DFT results

aqueous [Pt(C2H8N2)2]²⁺, square planar, singlet, ligand bound by 4 amine N; ligand, in any protonation state: ethylenediamine
functional: ωB97M-V/SMD//B3LYP-D4 with no outer waters
intrinsic atomic orbital charge on Pt: 0.72 e
mean intrinsic atomic orbital charge per ethylenediamine ligand: 0.64 e
intrinsic atomic orbital charge on the most positive H: 0.351 e